DFT results

Compound; Symmetry; Case; Functional; Remark; Result
fluorite-type CoSi2; Fm-3m; dilute As solute; r²SCAN; "it replaces Si; with a chemical potential of -0.25 eV for the replaced atom"; solution energy relative to the elemental solute 0.49 eV
cadmium zinc selenide (Cd4ZnSe5); No. 160; substitutional lithium impurity at the cadmium site (Li(Cd)), site 3a at 0 0 0.2, in the growth that favours it most; r2SCAN+rVV10 with HSE06 band edges; further charges may be stable; formation energy (E_F = E_g/2) 0.27 eV
Ta2V0.75Ni0.25O6; P42/mnm; random alloy; HSE06; -; calculated band gap E_g 1.57 eV
terbium cobalt iodide (Tb2Co2I); No. 194; -; r²SCAN; -; "smallest cobalt–cobalt separation d_min 2.31 Å; minimum Tb–Co interatomic distance 2.87 Å; minimum Tb–I interatomic distance 3.37 Å"
kermesite (antimony oxysulfide); -; oxygen vacancy (V(O)), site 2i at 0.07 0.91 0.07; r2SCAN+rVV10 with HSE06 band edges; further charges may be stable; "charge-state transition level (2+/0) referenced to the VBM 1.74 eV; charge-state transition level (2+/0) under the CBM 0.22 eV"
AgInS2 (silver indium sulfide); No. 166; (10-11) surface plane, terminated by a half-occupied layer of Ag, with S beneath, from the bulk band edges; r²SCAN; -; EA 5.29 eV
tau-Co23B6; -; (100) surface plane, terminated by 2 Co, with B beneath; r²SCAN; -; electron work function 4.23 eV
Te4O9; No. 148; substitutional carbon impurity at the oxygen site (C(O)), site 18f at 0.03 0.77 0.55; r2SCAN+rVV10 with HSE06 band edges; further charges may be stable; "ZPL (h⁺ capture at q = +3) 1.94 eV; structural relaxation energy after a defect of charge +3 captures a hole 1.05 eV; average phonon energy ⟨ħω⟩ for hole trapping at a defect of charge +3 61 meV; lower-bound Huang-Rhys factor for capture of a hole by the defect with charge +3 17.2; classical barrier for nonradiative hole capture in charge state +3 0.19 eV; vertical emission energy for radiative hole capture by the +3 state 0.89 eV"